Calculated properties

compound; symmetry; case; method; remark; result
tetragonal niobium trialuminide; I4/mmm; S at a vacancy trap on the Nb sublattice; PBEsol on rescaled r2SCAN geometries; not checked against measurements; "log10 of the vacancy-to-host-atom ratio at which half of the sulfur is trapped at 100 °C -55.2; log10 of the vacancy-to-host-atom ratio at which half of the sulfur is trapped at 400 °C -31.0; log10 of the vacancy-to-host-atom ratio at which half of the sulfur is trapped at 800 °C -19.7"
amorphous InZnO_x (In/Zn = 1/2); -; "O atom (bonded to 1 In and 3 Zn; 2.85 Å from the defect) at an O vacancy holding one H (charge -1; as H on metal; the missing O was bonded to 1 In and 3 Zn; nearest metals Zn at 1.9 Å, Zn at 2.1 Å, In at 2.3 Å, Zn at 2.4 Å and Zn at 2.8 Å)"; LAK on r2SCAN geometries; "such values missed their lab check; a learned potential made the glass; it may ionize in a larger cell; metals trap two of the electrons, and in HSE06 such forms are almost never as stable as charge +1"; ¹⁷O quadrupolar coupling constant C_Q -1.35 MHz
beta-Ga2O3; C2/m; Zn on Ga's site next to Zr on Ga's site, charge +1, spin 1/2, on the Ga site with 4 O at a mean 1.84 Å and the Ga site with 6 O at a mean 2.00 Å, about C1 symmetry, nucleus: O with 2 Ga at 1.90 to 2.02 Å and 1 Zn at 1.98 Å, with the most spin; r2SCAN on HSE06 geometries; -; "¹⁷O nuclear quadrupole coupling e²Qq/h -7.18 MHz; local spin population from Voronoi analysis 0.603 electrons"
HCl attack on a Ga(OH)2(H2O)-OGa(OH)2(H2O) cluster representing Ga2O3 with Ga–O bond rupture in aqueous medium; -; explicit solvation by 3 extra waters, 1 molar etchant in preassociated form, bond from metal to entering group formed first; r2SCAN-D4/SMD//B3LYP-D4; "this method missed its lab check; includes the metal's uptake of water; the metal may hold too few waters; forms with a further bridge, which can be much lower, were left out"; "Gibbs free energy of the reactant complex relative to the separated reactants at 25 °C -45.4 kJ mol⁻¹; ΔG‡(TS1) vs. separated reactants (Ga–Cl formation + H transfer, 25 °C) -41.3 kJ mol⁻¹; G_rel of the product complex (25 °C, reference: infinitely separated reactants) -43.7 kJ mol⁻¹"